Computed values

InGa3Al2N6 (Cm) by DFT-HSE06 → average of the 4 shortest interatomic distances from the N site 1.967 Å
In6Al2N5As3 (Cm) by DFT-r2SCAN → average of the 4 shortest interatomic distances from the N site 2.149 Å
In4P3N (Cm) by DFT-r2SCAN → average of the 4 shortest interatomic distances from the N site 2.274 Å
In2Al2NAs3 (Cm) by DFT-r2SCAN → average of the 4 shortest interatomic distances from the N site 2.176 Å